Calculated properties

We ran HSE03+SOC on rhombohedral Au2InSn4 in R-3m, #166 and found that its theoretical band gap is 0.0 eV. We ran HSE06 hybrid DFT on hexagonal Y2SnC in P6_3/mmc, #194 (uniaxial strain ε = -2.4% along [11-20]) and found that its theoretical band gap is 0.0 eV. We ran evGW0@r²SCAN on Cd4Zn2S3Te3 in Cm (+1% biaxial strain in the (001) plane) and found that its theoretical band gap is 1.2 eV. We ran GW (G0W0@HSE06) on monoclinic ZrPt2Se6 in C2/m, #12 ((001) biaxial strain, ε = +2.4%) and found that its theoretical band gap is 1.3 eV.